DFT results

diffusion of the pair of substitutional Mn and a vacancy on Si sites along the (114)[1-10] symmetric tilt grain boundary in C11b MoSi2 by DFT (PBEsol) (remark: not checked against measurements) => energy change on moving the defect from bulk MoSi2 to the boundary (negative if energetically favourable) -4.29 eV
diffusion of the pair of substitutional Sn and a vacancy on Si sites along the coincidence interface of tetragonal MoSi2(110) with Ti-terminated TiN(111), coincidence-site match of 4:9 surface cells, θ = 0.1°, TiN strain 0.9%, 0.6% by r2SCAN meta-GGA (remark: this method missed its lab check; an idealized interface; may be too low, as the bulk's cell is small) => energy change on moving the defect from bulk MoSi2 to the boundary (negative if energetically favourable) -1.82 eV
diffusion of the Si vacancy along the coincidence interface of tetragonal MoSi2(110) with Ti(0001), near-coincidence match 4:9, rotated through 0.1°, Ti layer strained in plane by 2.8% and 2.5% by DFT (PBEsol) (remark: the same calculation in r2SCAN missed its lab check; an idealized interface) => energy change on moving the defect from bulk MoSi2 to the boundary (negative if energetically favourable) -1.26 eV